- Ga2In2SSe3 in P3m1, trigonal, chlorine-on-selenium substitution (site 4 of 6), dopant: Cl, 16.7%: MVS calculated gap between the highest occupied and lowest unoccupied levels 0.000 eV
- Ga4PAs2Sb in Pm: LDA (remark: doubtful: the k-points may have missed a band edge, or a crossing of bands) calculated gap between the highest occupied and lowest unoccupied levels 0.087 eV
- ordered InP0.4As0.6 in F222, orthorhombic, selenium-on-arsenic substitution (site 2 of 2), 1 out of 9: vdW-DF2 calculated gap between the highest occupied and lowest unoccupied levels 0.000 eV
- HgSnAs2 in I-42d: HSE06 calculated gap between the highest occupied and lowest unoccupied levels 0.021 eV
- Ba2MgUO6 in Fm-3m, F substituting for O, 1 in 18: DD-RSH-CAM calculated gap between the highest occupied and lowest unoccupied levels 4.089 eV, total spin magnetic moment of the cell 1 μB, maximum atom-resolved spin moment 1.107 μB
- tetragonal SiS2, ruthenium-on-silicon substitution, 1 out of 8: HSE06 calculated gap between the highest occupied and lowest unoccupied levels 1.489 eV
- Zn4RhSc in F-43m, cubic, titanium-on-scandium substitution, 1 out of 4: HSE06 (remark: doubtful: the moment doesn't fit the electron count, so bands are partly filled on this k-mesh) calculated gap between the highest occupied and lowest unoccupied levels 0.000 eV, total spin magnetic moment of the cell 1.748 μB, maximum atom-resolved spin moment 1.238 μB
- PdMnO4 in P-1, triclinic, tungsten-on-manganese substitution, 1 out of 6: PBEsol (remark: doubtful: the moment doesn't fit the electron count, so bands are partly filled on this k-mesh) calculated gap between the highest occupied and lowest unoccupied levels 0.000 eV
- Zn5Hg3S4Te4 in Pm, monoclinic, neutral mercury vacancy (next to 4 S), supercell of 32 atoms: r²SCAN calculated gap between the highest occupied and lowest unoccupied levels 0.000 eV
- In2Ga2S3Se3 in R3: WC calculated gap between the highest occupied and lowest unoccupied levels 0.000 eV
- ZnHg2Se3 in P3m1, trigonal, iodine-on-selenium substitution (next to 4 Hg), 1 out of 12: WC calculated gap between the highest occupied and lowest unoccupied levels 0.000 eV
- HfSn3S2Se6 in Pm, As substituting for S (next to 1 Hf and 2 Sn), 1 in 4: rev-vdW-DF2 calculated gap between the highest occupied and lowest unoccupied levels 0.000 eV
- In3AgP2Te2 in P-4m2, tetragonal, germanium-on-indium substitution (next to 2 P and 2 Te), 1 out of 12: HSE06 calculated gap between the highest occupied and lowest unoccupied levels 0.000 eV
- Zn3Cd2Mg3S8 in Pm, monoclinic, indium-on-magnesium substitution (site 3 of 3), 1 out of 6: r2SCAN0 calculated gap between the highest occupied and lowest unoccupied levels 0.000 eV
- InBiSb6Te12 in P1, triclinic, neutral tellurium vacancy (site 1 of 12), supercell of 40 atoms: LDA calculated gap between the highest occupied and lowest unoccupied levels 0.174 eV
- ZnKRbGe in Amm2, orthorhombic, neutral zinc vacancy, supercell of 32 atoms: r²SCAN calculated gap between the highest occupied and lowest unoccupied levels 0.000 eV
- In3Al2PSb4 in R3m, Sn substituting for Sb (site 2 of 4), 1 in 16: HSE06 calculated gap between the highest occupied and lowest unoccupied levels 0.000 eV
- Al6InSb7 in R3m, rhombohedral, neutral antimony vacancy (site 1 of 7), supercell of 42 atoms: HSE06 calculated gap between the highest occupied and lowest unoccupied levels 0.000 eV
- InGa2AlSb4 in I-42m, neutral In-on-Al antisite, 32-atom cell: PBEsol calculated gap between the highest occupied and lowest unoccupied levels 0.059 eV
- NbTaK2O6 in Cm, monoclinic, titanium-on-niobium substitution, 1 out of 4: DD-PBE0 calculated gap between the highest occupied and lowest unoccupied levels 0.000 eV, maximum atom-resolved spin moment 0.106 μB
- plattnerite (PbO2), niobium-on-lead substitution, 1 out of 8: SCAN calculated gap between the highest occupied and lowest unoccupied levels 0.000 eV
- Rb2ScAgF6 in R-3, Mn substituting for Sc, 1 in 4: HSE06 calculated gap between the highest occupied and lowest unoccupied levels 2.914 eV, total spin magnetic moment of the cell 4 μB, maximum atom-resolved spin moment 3.481 μB
- ordered In0.25Ga0.75Sb in Pm, monoclinic, neutral indium vacancy, supercell of 32 atoms: r²SCAN calculated gap between the highest occupied and lowest unoccupied levels 0.000 eV
- ZnSc4MgO8 in R3m, rhombohedral, neutral scandium vacancy (6-fold site), supercell of 28 atoms: DD-r2SCANH calculated gap between the highest occupied and lowest unoccupied levels 2.912 eV, total spin magnetic moment of the cell 3 μB, maximum atom-resolved spin moment 0.856 μB
- Ga4InBP6 in P1, triclinic, neutral phosphorus vacancy (site 4 of 6), supercell of 24 atoms: PBEsol calculated gap between the highest occupied and lowest unoccupied levels 0.000 eV
- stannite-type SnHgCu2Se4, iron-on-tin substitution, 1 out of 4: r²SCAN calculated gap between the highest occupied and lowest unoccupied levels 0.000 eV
- OsBaTeO6 in P312, trigonal: PBEsol calculated gap between the highest occupied and lowest unoccupied levels 0.429 eV
- In6AsSb5 in C2, monoclinic, neutral antimony vacancy (site 5 of 5), supercell of 36 atoms: HSE06 calculated gap between the highest occupied and lowest unoccupied levels 0.000 eV
- ordered Cd0.5Hg0.5Se in P3m1, trigonal: PBEsol calculated gap between the highest occupied and lowest unoccupied levels 0.000 eV
- FeF3 in I41/amd, Ru substituting for Fe, 1 in 8: HSE06 calculated gap between the highest occupied and lowest unoccupied levels 2.060 eV, total spin magnetic moment of the cell 4 μB, maximum atom-resolved spin moment 4.277 μB
- GdWO4Cl in C2/m, Se substituting for Cl, 1 in 4: HISS calculated gap between the highest occupied and lowest unoccupied levels 2.307 eV, total spin magnetic moment of the cell 29 μB, maximum atom-resolved spin moment 6.947 μB
- SnCr2MnO6 in R3, rhombohedral, iron-on-manganese substitution, 1 out of 4: HSE06 calculated gap between the highest occupied and lowest unoccupied levels 2.264 eV, total spin magnetic moment of the cell 5 μB, maximum atom-resolved spin moment 4.547 μB